Computed values

With r2SCAN-L, we obtain for As2 Co1 Re1 (space group P6$_3$/mmc, hexagonal) an electronic DOS in a window of about ±0.2 eV centered on the Fermi energy of 0.677 states/eV per atom.
With HSE06, we obtain for Bi1 In1 O8 Ta2 (space group I$\bar{4}$, tetragonal) a computed minimum direct band gap of 4.378 eV and a hole effective mass (harmonic mean over directions) of 1.572 m_e.
With HSE06, we obtain for Cd1 Pb2 S5 Sn2 (space group R3m, rhombohedral) a computed minimum direct band gap of 0.493 eV.
With PBEsol, we obtain for Fe1 In1 Y1 (space group C2/m, monoclinic) (P = 8 GPa) a magnetic moment of 0.13 μB/atom.
Calculations on In5 Ni2 Zr1 (space group I4/mmm, tetragonal) ((001)-plane biaxial strain: +1%) with AM05 yield a volume per atom of 18.5 Å3/atom.
With HSE06, we obtain for O16 Se1 Sr2 Te1 V4 (space group C2/m, monoclinic) a computed VBM–CBM gap of 2.43 eV.
With r2SCAN, we obtain for Ga4AlP5 (space group R3m) (+1.6% biaxial strain in the (0001) plane) a hole effective mass (harmonic mean over directions) of 0.263 m_e.
With TM, we obtain for Ba1 Fe1 Lu1 O6 Sr1 (space group F$\bar{4}$3m, cubic) a magnetic moment of 0.30 μB/atom.
With LDA, we obtain for Y2ZnIn (space group P4/mmm) an electronic DOS in a window of about ±0.2 eV centered on the Fermi energy of 0.766 states/eV per atom and a mean Fermi speed of 3.143 10⁵ m/s.
With r2SCAN, we obtain for Ag1 Hf1 Pt6 (space group Cmmm, orthorhombic) (Cmmm-type ordering) an electronic DOS in a window of about ±0.4 eV centered on the Fermi energy of 0.771 states/eV per atom and a total-energy difference E − E(ordered P4/mmm) of 32.52 meV atom⁻¹.
Calculations on MgAg2GeSe4 (space group Ama2) with HSE06 yield a volume per atom of 26.1 Å3/atom.
With r2SCAN+D3(BJ), we obtain for C3 Si2 (space group Imma, orthorhombic) ((010)-plane biaxial strain: +1.6%) a length of lattice vector a of 2.535 Å, a lattice parameter b of 19.97 Å, a lattice parameter c of 4.437 Å, a mass per unit volume of 2.726 g cm⁻³, a nearest-neighbor distance averaged over all atoms of 1.674 Å and a minimum first-shell coordination distance d$_{min}$ of C of 1.470 Å.